According to PBE, rutile-type silica (under 4 GPa) (remark: doubtful: it includes the strain energy of another functional's geometry) has an enthalpy relative to the P41212 structure of 23.22 meV/atom.